Calculated properties

CaCo₂Ga₃ [Cmcm, No. 63] was studied in r²SCAN, where its 3d orbital population per Co atom (occupied states) equals 7.9, its cobalt 3d band centre (filled states only, Fermi level at zero) equals -2.32 eV, its 4s orbital population per Ga atom (occupied states) equals 1.2, its gallium 4s band centre (filled states only, Fermi level at zero) equals -7.03 eV, its 4p orbital population per Ga atom (occupied states) equals 2.6 and its gallium 4p band centre (filled states only, Fermi level at zero) equals -3.46 eV.
Within r2SCAN+rVV10, C15H9BrClF4IO3 [P-1] is found to have a 5p orbital population per I atom (occupied states) of 4.1, a VBM-referenced center of mass of the occupied I 5p partial DOS of -3.30 eV, a 4p orbital population per Br atom (occupied states) of 5.0, a VBM-referenced center of mass of the occupied Br 4p partial DOS of -1.98 eV, a 3p orbital population per Cl atom (occupied states) of 5.6 and a VBM-referenced center of mass of the occupied Cl 3p partial DOS of -1.35 eV.
Ag₈In₂Ga [C2/m, No. 12] was studied in r²SCAN, where its 4s orbital population per Ga atom (occupied states) equals 1.5, its gallium 4s band centre (filled states only, Fermi level at zero) equals -6.35 eV, its 4p orbital population per Ga atom (occupied states) equals 2.6 and its gallium 4p band centre (filled states only, Fermi level at zero) equals -3.25 eV.
Within r²SCAN, Ag₈Ge [I4/mmm, No. 139] is found to have a 4d orbital population per Ag atom (occupied states) of 9.9, a silver 4d band centre (filled states only, Fermi level at zero) of -4.83 eV, a 4s orbital population per Ge atom (occupied states) of 1.8, a germanium 4s band centre (filled states only, Fermi level at zero) of -8.26 eV, a 4p orbital population per Ge atom (occupied states) of 3.2 and a germanium 4p band centre (filled states only, Fermi level at zero) of -3.30 eV.
ordered Cs₀.₅Li₀.₅Cl [C2/c, No. 15] was studied in r2SCAN+rVV10, where its 5p orbital population per Cs atom (occupied states) equals 6.0, its VBM-referenced center of mass of the occupied Cs 5p partial DOS equals -5.92 eV, its 3p orbital population per Cl atom (occupied states) equals 5.8 and its VBM-referenced center of mass of the occupied Cl 3p partial DOS equals -0.72 eV.
Within r²SCAN, PuNiIr [Imma, No. 74] is found to have a 5d orbital population per Ir atom (occupied states) of 7.9 and an iridium 5d band centre (filled states only, Fermi level at zero) of -3.12 eV.
C₈H₈EuNO₉ [P-1, No. 2] was studied in r2SCAN+rVV10, where its 2p orbital population per N atom (occupied states) equals 2.6, its VBM-referenced center of mass of the occupied N 2p partial DOS equals -7.05 eV, its 1s orbital population per H atom (occupied states) equals 0.5, its VBM-referenced center of mass of the occupied H 1s partial DOS equals -6.32 eV, its 5d orbital population per Eu atom (occupied states) equals 1.1 and its VBM-referenced center of mass of the occupied Eu 5d partial DOS equals -4.17 eV.
Within r²SCAN, Ba₂Pt₄AuIn₃ [P-4m2, No. 115] is found to have a 5s orbital population per In atom (occupied states) of 1.4, an indium 5s band centre (filled states only, Fermi level at zero) of -5.77 eV, a 5p orbital population per In atom (occupied states) of 2.2 and an indium 5p band centre (filled states only, Fermi level at zero) of -3.08 eV.
Within r²SCAN, TiNb₄Mo₃ [Pmmm, No. 47] is found to have a 3d orbital population per Ti atom (occupied states) of 2.8, a titanium 3d band centre (filled states only, Fermi level at zero) of -1.32 eV, a 4d orbital population per Nb atom (occupied states) of 4.2, a niobium 4d band centre (filled states only, Fermi level at zero) of -1.99 eV, a 4d orbital population per Mo atom (occupied states) of 5.3 and a molybdenum 4d band centre (filled states only, Fermi level at zero) of -1.99 eV.
Within r²SCAN, V6IrAl [Amm2] is found to have a 3d orbital population per V atom (occupied states) of 4.0, a vanadium 3d band centre (filled states only, Fermi level at zero) of -1.67 eV, a 5d orbital population per Ir atom (occupied states) of 7.8, an iridium 5d band centre (filled states only, Fermi level at zero) of -4.10 eV, a 3p orbital population per Al atom (occupied states) of 2.7 and an aluminum 3p band centre (filled states only, Fermi level at zero) of -3.07 eV.
CuAu₂GeSe₄ [I-4, No. 82] was studied in r²SCAN, where its 3d orbital population per Cu atom (occupied states) equals 9.7, its copper 3d band centre (filled states only, Fermi level at zero) equals -2.28 eV, its 5d orbital population per Au atom (occupied states) equals 9.6, its gold 5d band centre (filled states only, Fermi level at zero) equals -3.58 eV, its 4s orbital population per Ge atom (occupied states) equals 1.4 and its germanium 4s band centre (filled states only, Fermi level at zero) equals -9.67 eV.
Within r²SCAN, Hf₂Pd₂Ga₃ [C2/m, No. 12] is found to have a 4p orbital population per Ga atom (occupied states) of 2.4 and a gallium 4p band centre (filled states only, Fermi level at zero) of -3.80 eV.